DFT (LDA) gives antifluorite Mg2Ge (110) (13.5 Å film) an ionization potential of 4.02 eV.

HISS gives a (100)-oriented surface of strontium aluminum bismuth oxide Sr2AlBiO6 (space group #87) (8.3 Å film) an ionization potential of 7.15 eV.

mBEEF gives a (11-20)-oriented surface of lithium zinc nitride Li4ZnN2 (space group #166) (3.6 Å film) an ionization potential of 3.24 eV.

DFT-r2SCAN gives a (100)-oriented surface of rubidium sodium lanthanum fluoride Rb2NaLaF6 (space group #87) (6.3 Å film) an ionization potential of 7.45 eV.

r²SCAN+rVV10 gives a two-dimensional crystal of strontium thorium bromide SrThBr6 (space group #51) (2 layers) an ionization potential of 6.98 eV.

DFT-HSE06 predicts that a (001)-oriented surface of iridium indium oxide IrIn2O6 (space group #136) (4.9 Å film) has an ionization potential of 5.37 eV.

DFT-PBEsol predicts that ordered In0.25Ga0.75P0.25Sb0.75 (010) (space group #1) (8.5 Å film) has an ionization potential of 4.71 eV.

rVV10 predicts that a (001)-oriented surface of barium chromium oxide BaCrO4 (space group #63) (15.9 Å film) has an ionization potential of 6.93 eV.

HISS+SOC gives a sheet of HfSSe (space group Cm) (2 layers) (remark: doubtful) an ionization potential of 6.59 eV.

HISS+SOC predicts that Cu2AlBSe4 (100) (space group #82) (5.4 Å film) (remark: doubtful: the cells may differ in a second way, such as a distortion that only some of them made, so their differences needn't come from the stated change) has an ionization potential of 6.40 eV.

DFT-HSE06 predicts that Ba2InO3Br (100) (space group #129) (4.2 Å film) has an ionization potential of 6.04 eV.

TASK predicts that a (001)-oriented surface of cesium gold selenide CsAuSe3 (space group #15) (14.1 Å film) has an ionization potential of 5.01 eV.

r²SCAN+rVV10 gives BaLaNO (100) (space group #29) (11.1 Å film) an ionization potential of 2.10 eV.

DFT-HSE06 predicts that a (110)-oriented surface of cadmium tin selenide CdSn4Se5 (space group #139) (11.8 Å film) (remark: doubtful: this k-mesh is coarse for a metal) has an ionization potential of 4.35 eV.

DFT-PBEsol gives ordered InP0.25Sb0.75 (11-20) (space group #160) (6.7 Å film) an ionization potential of 4.76 eV.

DFT-HSE06 predicts that ordered In0.2Ga0.4Al0.4P (100) (space group #119) (3.9 Å film) has an ionization potential of 5.92 eV.

rVV10 predicts that the (010) surface of InAl4As3Sb2 (space group Cm) (6.3 Å film) has an ionization potential of 5.24 eV.

HISS+SOC gives CaGa2SiN4 (100) (space group #121) (9.8 Å film) an ionization potential of 6.49 eV.

DFT-HSE06 gives a (010)-oriented surface of gallium aluminum arsenide GaAl2As3 (space group #36) (10.4 Å film) an ionization potential of 5.65 eV.

DFT-HSE06 gives the (110) surface of Al2NP (space group Pmc21) (12.0 Å film) an ionization potential of 5.75 eV.

DFT-PBEsol gives ordered Ga0.2Al0.8P0.8As0.2 (010) (space group #8) (3.9 Å film) an ionization potential of 5.85 eV.

DFT-PBEsol predicts that ordered Ga0.75Al0.25P0.5Sb0.5 (11-20) (space group #156) (10.2 Å film) has an ionization potential of 4.85 eV.

HSE12 predicts that ordered GaP0.2Sb0.8 (100) (space group #44) (8.5 Å film) has an ionization potential of 5.19 eV.

BEEF-vdW gives the (11-20) surface of RbLi2AcBi2 (space group P-3m1) (9.8 Å film) an ionization potential of 3.54 eV.

SCAN predicts that alpha-cristobalite SiO2 (001) (8.8 Å film) has an ionization potential of 8.38 eV. In the lab, SiO2 (amorphous) shows an ionisation energy of 9.4 eV.

HISS predicts that a two-dimensional crystal of barium bismuth oxide BaBi2O4 (space group #166) (3 layers) has an ionization potential of 5.27 eV.

r²SCAN+D3(BJ)-ATM predicts that a two-dimensional crystal of La2GeI2 (space group #166) (2 layers) has an ionization potential of 5.07 eV.

HISS+SOC predicts that a (11-20)-oriented surface of titanium tin oxide Ti2SnO6 (space group #162) (10.0 Å film) has an ionization potential of 9.26 eV.

BEEF-vdW gives the (010) surface of LaY2ScO6 (space group Cm) (7.4 Å film) an ionization potential of 4.74 eV.

DFT-HSE06 gives a two-dimensional crystal of BiSbSeTe2 (space group #160) (3 layers) (remark: doubtful) an ionization potential of 5.68 eV.

rev-vdW-DF2 gives a sheet of Ga2SeS (space group Imm2) (2 layers) an ionization potential of 5.87 eV.

vdW-DF2 predicts that InBNP (010) (space group #8) (7.5 Å film) has an ionization potential of 4.98 eV.